* Pt2PdGe4 (space group R-3m), (11-20) surface, 9.9 Å film: r2SCAN+SOC (remark: doubtful: it includes the strain energy of another functional's geometry) surface energy 1.00 J/m2
* trigonal Fe-Co compound Fe2Co(10-10) (space group P-3m1), 10.3 Å slab: PBEsol surface energy 3.03 J/m2
* hexagonal InAl2C (indium aluminum carbide) (space group P63/mmc), (10-10) facet, 13.5 Å slab: HISS (remark: doubtful: it includes the strain energy of another functional's geometry) surface energy 1.42 J/m2
* Zr2ZnN (space group Cmcm), (001) surface, 4.4 Å film: PBEsol surface energy 1.74 J/m2
* Y3Cu2Zn4 (space group C2/m), (001) surface, 22.7 Å film: HSE06 (remark: doubtful: it includes the strain energy of another functional's geometry) surface energy 1.03 J/m2
* hexagonal Ti-Pt-Cu-Al compound Ti2PtCuAl2(11-20) (space group P-6m2), 4.3 Å slab: r²SCAN surface energy 1.87 J/m2
* tetragonal LaPdNiSb2 (lanthanum palladium nickel antimonide) (space group P4/nmm), (100) facet, 9.1 Å slab: r2SCAN+rVV10 surface energy 1.08 J/m2
* orthorhombic Pt2PdB (platinum palladium boride) (space group Cmcm), (100) facet, 5.1 Å slab: MACE-MPA-0 (machine-learned potential) surface energy 1.59 J/m2
* tetragonal Cu-Al compound CuAl8(110) (space group I4/mmm), 11.9 Å slab: HISS (remark: doubtful: it includes the strain energy of another functional's geometry) surface energy 1.10 J/m2
* tetragonal Sr-Mg-Ag compound SrMg2Ag4(100) (space group I4/mmm), 7.2 Å slab: PET-OMAD-S (machine-learned potential) surface energy 0.97 J/m2
* Ag3Cu2 (space group I4/mmm), (110) surface, 5.9 Å film: r2SCAN+D4 surface energy 1.42 J/m2
* LaYNiCu (space group Amm2), (110) surface, 8.5 Å film: PBEsol surface energy 1.05 J/m2
* In4N3As (space group P3m1), (11-20) surface, 3.7 Å film: N12 (remark: doubtful: it includes the strain energy of another functional's geometry) surface energy 0.48 J/m2
* Nb6MoCr (space group I4/mmm), (100) surface, 6.8 Å film: HSE06 (remark: doubtful: it includes the strain energy of another functional's geometry) surface energy 2.20 J/m2
* L12 Mn3Sb(111) (space group Pm-3m), 6.5 Å slab: PBEsol surface energy 1.83 J/m2
* monoclinic Pd-Au-Cu-Zn compound PdAu2Cu2Zn2(001) (space group C2/m), 6.3 Å slab: optB88-vdW (remark: doubtful: it includes the strain energy of another functional's geometry) surface energy 1.60 J/m2
* AgIn2Sn2 (space group I4mm), (110) surface, 11.5 Å film: HSE06 (remark: doubtful: it includes the strain energy of another functional's geometry) surface energy 0.37 J/m2
* monoclinic Ag-Al compound Ag6Al(001) (space group C2/m), 6.3 Å slab: mBEEF (remark: doubtful: it includes the strain energy of another functional's geometry) surface energy 0.84 J/m2
* In2GaAlS6 (space group C2/c), (110) surface, 8.3 Å film: r²SCAN surface energy 0.48 J/m2
* monoclinic AgSbS2(010) (space group P2/c), 11.4 Å slab: MACE-MPA-0 (machine-learned potential) surface energy 0.13 J/m2
* trigonal CdSb2 (cadmium antimonide) (space group P-3m1), (0001) facet, 16.4 Å slab: r²SCAN surface energy 0.80 J/m2
* orthorhombic ordered K0.6Na0.4I(100) (space group Immm), 9.5 Å slab: HSE12s (remark: doubtful: it includes the strain energy of another functional's geometry) surface energy 0.18 J/m2
* orthorhombic Mo-Ni compound MoNi3(001) (space group Pmmn), 13.2 Å slab: PBEsol surface energy 3.04 J/m2
* orthorhombic Ba2CaS3 (barium calcium sulfide) (space group Immm), (001) facet, 13.0 Å slab: HSE06 surface energy 0.64 J/m2